Computed values

Calculations on an isolated sheet of bismuth selenobromide in P63mc (thickness of 3 layers) with rev-vdW-DF2 (remark: doubtful) yield an ionization energy of 6.68 eV.
Calculations on a substitutional iron impurity at the iridium site in Ir3Ba2O9 in I23 (1-in-6 replacement) with r2SCAN+rVV10 (remark: doubtful: it includes the strain energy of another functional's geometry) yield a substitution energy of -1.50 eV.
With vdW-DF3-opt2, we obtain for a neutral neon interstitial defect in Al2Zn2Y in I4/mmm (relative to the pure elements, supercell of 25 atoms) (remark: doubtful: it includes the strain energy of another functional's geometry) a formation energy of 4.01 eV.
With r2SCAN+D3(BJ), we obtain for a sheet of PtSn2Nb2S10 in Cm (2 layers) an ionization energy of 5.90 eV.